## Y2BrCl2 (C2/m)
r²SCAN+rVV10 results
electron density of states mass: 2.8 m_e
effective density of conduction states at 300 K: 1.2e+20 per cm³
distance to the next conduction band: 0.08 eV
hole mass: 4.0 m_e
hole density of states mass: 7.7 m_e
effective density of valence states at 300 K: 5.4e+20 per cm³

## BaSbO2I (Cmcm)
r²SCAN+rVV10 shifted to the HSE06 gap results
refractive index at 589 nm (along a): 2.16
refractive index at 589 nm (along b): 2.11
refractive index at 589 nm (along c): 2.21

## Sc5Pd4Au (P4/mmm)
DFT (r2SCAN) results
resistivity times mean free path along worst axis: 9.75 ×10⁻¹⁶ Ω m²

## Ti4PdC2 (Cmcm)
DFT (r2SCAN) results
remark: metallic, and in good metals electrons carry most of the heat
bulk over shear modulus: 1.88
longitudinal sound speed: 7.48 km/s
transverse sound speed: 4.17 km/s
mean sound speed: 4.65 km/s
Debye temperature: 588 K
minimum lattice thermal conductivity: 1.6 W/(m K)

## Na2LiCrBr6 (R3)
hybrid DFT (HSE06) results
sizes of the largest moments within atomic spheres (Cr): 2.95 μB

## Mo2BC (Cmcm)
DFT (r2SCAN) results
colour CIELAB (L*): 83
colour CIELAB (a*): 0.00
colour CIELAB (b*): 1
colour CIELAB (C*): 1

## orthoferrite YbFeO3 (Pnma)
r²SCAN+U results
density: 8.33 g/cm³
experiment: density 8.35 g/cm³ (orthorhombic)

## Na3Np2TaN6 (C2/m)
DFT (r2SCAN) results
electron mass (along b): 0.61 m_e
electron mass (at 6° from a): 1.4 m_e
electron mass (at 6° from the normal to the ab plane): 8.8 m_e